Simulation summary

Formula & Space group & Case & Theory & Remark & Result \\
\hline
Pt$_2$NbSi$_3$ & Pmc2$_1$ & arsenic at the silicon position (next to 1 Nb, 5 Pt and 2 Si), sublattice concentration 1/12 & r2SCAN+D3(BJ)-ATM+SOC & - & density of states within about 0.4 eV of the Fermi level 0.270 states/eV per atom \\
filled skutterudite Fe$_4$SrSb$_{12}$ & - & ruthenium at the iron position, x_Ru = 12.5% & DFT-PBE & doubtful & density of states within about 0.4 eV of the Fermi level 0.513 states/eV per atom; spin polarisation near the Fermi level -60.56 % \\
Pt$_2$TiZrTe$_8$ & P2/m & - & r2SCAN+D3(BJ) & - & density of states within about 0.4 eV of the Fermi level 0.359 states/eV per atom \\
chromium disilicide & I4/mmm & - & vdW-DF & - & density of states within about 0.4 eV of the Fermi level 0.134 states/eV per atom \\
Al$_2$Ga$_2$N$_3$P & P3m1 & neutral gallium on the aluminum site (next to 1 N), 32-site supercell & DFT-PBE & - & density of states within about 0.4 eV of the Fermi level 0.059 states/eV per atom \\
CaSr$_3$Si$_8$ & C222 & - & DFT-PBE & doubtful & density of states within about 0.4 eV of the Fermi level 0.286 states/eV per atom \\
Hf$_2$TeSe$_3$ & P$\bar{3}$m1 & - & r2SCAN+rVV10 & - & density of states within about 0.4 eV of the Fermi level 0.096 states/eV per atom \\
AlAg$_2$SrSb & I4mm & lanthanum at the strontium position, sublattice concentration 1/5 & DFT (LDA) & - & density of states within about 0.4 eV of the Fermi level 0.289 states/eV per atom \\
Li2AgIn & F-43m & neutral In-on-Ag antisite, 32-atom cell & DFT-PBEsol & - & density of states within about 0.4 eV of the Fermi level 0.316 states/eV per atom \\
platinum digermanide & Pnnm & neutral platinum on the germanium site, 24-site supercell & DFT-r2SCAN & - & density of states within about 0.4 eV of the Fermi level 0.394 states/eV per atom \\
HgCuBa$_2$S$_4$ & P4/mmm & selenium at the sulfur position (5-fold site), sublattice concentration 1/16 & DFT-r2SCAN & doubtful & density of states within about 0.4 eV of the Fermi level 0.115 states/eV per atom \\
C15 ZrV2 & Fd-3m & Ta substituting for V, 25% Ta & DFT-r2SCAN & doubtful & density of states within about 0.4 eV of the Fermi level 1.722 states/eV per atom \\